{"compound": "Pd8Pt2Ga", "space_group": "C2/m", "method": "DFT (r2SCAN)", "mean imaginary part of the interband dielectric function from 800 to 2500 nm": 67}
{"compound": "orthorhombic Ta4W3Pt", "space_group": "Pmmm", "method": "DFT (r2SCAN)", "theoretical E_gap [eV]": 0.00}
{"compound": "Rh2TaIn", "space_group": "I4/mmm", "method": "DFT (r2SCAN)", "4d-projected local density of states at the Fermi level per eV per rhodium atom": 0.41, "5d-projected local density of states at the Fermi level per eV per tantalum atom": 0.65, "5s-projected local density of states at the Fermi level per eV per indium atom": 0.003, "5p-projected local density of states at the Fermi level per eV per indium atom": 0.17}
{"compound": "tetragonal LaHfPd2", "space_group": "P4/mmm", "method": "DFT (r2SCAN)", "theoretical electronic band gap Eg with SOC included [eV]": 0.00}
{"compound": "hexagonal Zr6MoSb2", "space_group": "P-62m", "method": "DFT (r2SCAN)", "reflectivity for light of wavelength 450 nm [%]": 48, "reflectivity for light of wavelength 550 nm [%]": 53, "reflectivity for light of wavelength 633 nm [%]": 54, "reflectivity for light of wavelength 650 nm [%]": 55}
{"compound": "cubic Ta3Co", "space_group": "Pm-3n", "method": "DFT (r2SCAN)", "n(Ta 5d) per atom summed over filled states": 4.1, "occupied Ta 5d band centre relative to EF [eV]": -2.38, "n(Co 3d) per atom summed over filled states": 7.7, "occupied Co 3d band centre relative to EF [eV]": -2.10}
{"compound": "tetragonal Sr2Zn4Ga3Ge", "space_group": "P-4m2", "method": "DFT (r2SCAN)", "⟨V_Bader⟩(Sr) [Å³]": 19.0, "⟨V_Bader⟩(Zn) [Å³]": 18.7, "⟨V_Bader⟩(Ga) [Å³]": 21.9, "⟨V_Bader⟩(Ge) [Å³]": 23.6}
{"compound": "orthorhombic Sr2Ag5Ga5", "space_group": "Pmmm", "method": "DFT (r2SCAN)", "reflectivity for light of wavelength 450 nm [%]": 61, "reflectivity for light of wavelength 550 nm [%]": 63, "reflectivity for light of wavelength 633 nm [%]": 61, "reflectivity for light of wavelength 650 nm [%]": 61}
{"compound": "RbBiCo2Cl8", "space_group": "R-3", "method": "r²SCAN+U+rVV10", "n(Rb 4p) per atom summed over filled states": 6.0, "centre of gravity of the occupied Rb 4p states with respect to the top of the valence band [eV]": -9.06, "n(Bi 6s) per atom summed over filled states": 2.0, "centre of gravity of the occupied Bi 6s states with respect to the top of the valence band [eV]": -9.40, "n(Bi 6p) per atom summed over filled states": 1.8, "n(Co 3d) per atom summed over filled states": 7.2}
{"compound": "monoclinic NiIr2Zn", "space_group": "Cm", "method": "DFT (r2SCAN)", "size of the Zn NMR quadrupolar coupling CQ [MHz]": 12.1, "frequency of the uppermost Zn NQR line [MHz]": 3.55}
{"compound": "triclinic KCoFe2Br8", "space_group": "P1", "method": "r²SCAN+U+rVV10", "average Bader charge of K [e]": 0.87, "average Bader charge of Co [e]": 1.14, "average Bader charge of Fe [e]": 1.31, "average Bader charge of Br [e]": -0.58}
{"compound": "BaCaAg2Bi2", "space_group": "P-3m1", "method": "r²SCAN+rVV10", "density of states at the Fermi level with spin-orbit coupling [per eV per atom]": 0.04}
{"compound": "monoclinic Y2AuAl2", "space_group": "C2/m", "method": "DFT (r2SCAN)", "nearest-neighbour Au–Al distance [Å]": 2.59, "nearest-neighbour Y–Au distance [Å]": 3.07, "nearest-neighbour Y–Al distance [Å]": 3.11}
{"compound": "orthorhombic Y3MgCuAu2In2", "space_group": "Amm2", "method": "DFT (r2SCAN)", "remark": "metallic, and in good metals electrons carry most of the heat", "Pugh's ratio B/G": 2.53, "vl [km s⁻¹]": 3.97, "transverse wave speed cT [km s⁻¹]": 2.02, "Debye-averaged speed of sound [km s⁻¹]": 2.26, "T_Debye [K]": 240, "minimum lattice thermal conductivity κ_min [W/m·K]": 0.57}
{"compound": "monoclinic Sr3Ni2Sn3", "space_group": "C2/m", "method": "DFT (r2SCAN)", "atomic volume [Å³ per atom]": 27.2}
{"compound": "orthorhombic Sr10Si10O", "space_group": "Immm", "method": "DFT (r2SCAN)", "average Bader charge of Sr [e]": 1.34, "average Bader charge of Si [e]": -1.19, "average Bader charge of O [e]": -1.54}